Simulation summary

Compound	System	Method	Remark	Result
an O vacancy with added 2 F near the interface of orthorhombic Hf0.5Zr0.5O2(100) on amorphous Al2O3	0.0 Å into the amorphous Al2O3 from interface 1	DFT (r2SCAN)	one site in one model; a lower structure may be missing; not checked against measurements	binding energy (positive if bound) relative to 2 free F atoms (Fermi level at mid-gap of orthorhombic Hf0.5Zr0.5O2) 9.41 eV
regular Sn-Al bond with added 2 F near the interface of amorphous Al2O3 on SnO(001)	located in SnO, interface 1 at a distance of 0.7 Å	HISS	one site in one model; not checked against measurements	binding energy (positive if bound) relative to 2 free F atoms (charge 0 before and after) 8.59 eV; binding energy (positive if bound) relative to 2 free F atoms (Fermi level at the VBM of SnO) 8.59 eV; binding energy (positive if bound) relative to 2 free F atoms (Fermi level at mid-gap of SnO) 8.59 eV; binding energy (positive if bound) relative to 2 free F atoms (Fermi level at the CBM of SnO) 8.59 eV
V_O + 2 F near the m-HfO₂(001)/a-SiO₂ interface	5.9 Å from interface 1, on the monoclinic HfO₂ side	HISS	one site in one model; its depth differs with its charge; not checked against measurements	binding energy (positive if bound) relative to 2 free F atoms (charge +2 before and after) 6.59 eV; binding energy (positive if bound) relative to 2 free F atoms (charge +1 before and after) 9.06 eV; binding energy (positive if bound) relative to 2 free F atoms (charge 0 before and after) 11.74 eV; binding energy (positive if bound) relative to 2 free F atoms (charge -1 before and after) 11.54 eV; binding energy (positive if bound) relative to 2 free F atoms (charge -2 before and after) 11.47 eV; binding energy (positive if bound) relative to 2 free F atoms (Fermi level at the VBM of monoclinic HfO2) 6.59 eV
V_S carrying 2 extra F atoms near the amorphous HfO₂/single-layer WS₂ interface	1L-WS₂ side of interface 1, defect-interface separation 1.5 Å	HISS	one site in one model; includes a wider rearrangement of the stack; not checked against measurements	binding energy (positive if bound) relative to 2 free F atoms (charge 0 before and after) 7.03 eV; binding energy (positive if bound) relative to 2 free F atoms (charge -1 before and after) 7.15 eV; binding energy (positive if bound) relative to 2 free F atoms (charge -2 before and after) 7.30 eV; binding energy (positive if bound) relative to 2 free F atoms (Fermi level at the VBM of monolayer WS2) 7.91 eV; binding energy (positive if bound) relative to 2 free F atoms (Fermi level at mid-gap of monolayer WS2) 7.03 eV; binding energy (positive if bound) relative to 2 free F atoms (Fermi level at the CBM of monolayer WS2) 7.19 eV